{"compound": "K5H4F", "space_group": "R-3m", "method": "AM05", "bulk modulus B0 [GPa]": 17}
{"compound": "AuCu4Sn", "space_group": "F-43m", "method": "PET-OMat-S (machine-learned potential)", "bulk modulus B0 [GPa]": 115}
{"compound": "Ca-Zr-Ni compound CaZr2Ni2", "space_group": "I4/mmm", "method": "PET-OMat-S (machine-learned potential)", "bulk modulus B0 [GPa]": 84}
{"compound": "La-Y-Ir-Pd compound LaYIrPd", "space_group": "F-43m", "method": "GGA-PBEsol", "bulk modulus B0 [GPa]": 107}
{"compound": "TiCd2Sn", "space_group": "P4/mmm", "method": "GGA-PBEsol", "bulk modulus B0 [GPa]": 90}
{"compound": "Rb2ZrCl4Br2", "space_group": "I4/m", "method": "PET-OMat-S+D3(BJ) (machine-learned potential)", "bulk modulus B0 [GPa]": 13}
{"compound": "Ti3TaN", "space_group": "Pm-3m", "method": "GGA-PBEsol", "bulk modulus B0 [GPa]": 193}
{"compound": "rubidium lithium zinc selenide (RbLiZnSe2)", "space_group": "I-4m2", "method": "GGA-PBEsol", "bulk modulus B0 [GPa]": 29}